Simulation summary

[PET-OMat-S (machine-learned potential)] Ta2VFe3 in P63/mmc, (10-10) surface, 12.6 Å film: surface energy = 2.86 J m-2
[rev-vdW-DF2] ordered AlAs0.4Sb0.6 in Cm, monoclinic, (010) slab, film thickness 4.2 Å (remark: doubtful: it includes the strain energy of another functional's geometry): surface energy = 0.61 J m-2
[SevenNet-l3i5 (machine-learned potential)] Cr3Mn4 in I4/mmm, tetragonal, (001) slab, film thickness 9.7 Å: surface energy = 3.77 J m-2
[vdW-DF3-opt2] IrRhAl4 in C2/m, monoclinic, (010) slab, film thickness 3.6 Å (remark: doubtful: it includes the strain energy of another functional's geometry): surface energy = 1.93 J m-2
[DFT (PBEsol)] AgCu5 in Amm2, orthorhombic, (010) slab, film thickness 3.9 Å: surface energy = 1.65 J m-2
[HISS] V5W2Cr in I4/mmm, tetragonal, (100) slab, film thickness 6.3 Å (remark: doubtful: it includes the strain energy of another functional's geometry): surface energy = 3.33 J m-2
[PET-MAD-S 1.6+D3(BJ) (machine-learned potential)] GaAl2BN4 in I-4, tetragonal, (100) slab, film thickness 10.6 Å: surface energy = 5.27 J m-2
[DFT (PBEsol)] NbRhPtCu in I-4m2, tetragonal, (100) slab, film thickness 7.8 Å: surface energy = 2.79 J m-2
[r2SCAN meta-GGA] AuCu2Zn in Pmmm, orthorhombic, (110) slab, film thickness 8.7 Å: surface energy = 1.12 J m-2
[HSE06 hybrid DFT] Sr2Ag2Ga in C2/c, (100) surface, 20.0 Å film (remark: doubtful: it includes the strain energy of another functional's geometry): surface energy = 0.53 J m-2
[DFT (PBEsol)] Ni2ZnAl2 in P-3m1, trigonal, (0001) slab, film thickness 9.7 Å: surface energy = 1.76 J m-2
[HSE06 hybrid DFT] MnRu2As in Fm-3m, (110) surface, 8.4 Å film (remark: doubtful: it includes the strain energy of another functional's geometry): surface energy = 1.65 J m-2